At the vdW-DF2 level, tetragonal In4CuY5(110) in #123 (4.9-Å-thick slab) shows a work function of 3.55 eV.
At the MACE-MPA-0 (machine-learned potential) level, the (100) surface of BaPdGe3 in I4mm (6.8 Å film) shows a surface energy per unit area of 0.61 J m⁻².